Simulation summary

Calculations on α-sodium aluminum dioxide with r²SCAN yield a κph,a (300 K, r2SCAN BTE) of 27.84 W/(m K), a b-axis κl at T = 300 K obtained by solving the BTE with the r²SCAN functional of 27.84 W/(m K), a κL along c at 300 K (r2SCAN-BTE) of 13.27 W/(m K), a Λ at κ_cum/κL = 0.5 (r2SCAN phonon BTE, 300 K) of 14.4 nm, an isotopically pure average lattice thermal conductivity at 300 K (r2SCAN, BTE) of 23.00 W/(m K) and a 4-phonon to total scattering rate ratio for heat-carrying modes (phonon BTE, r2SCAN, 300 K) of 7.0 %.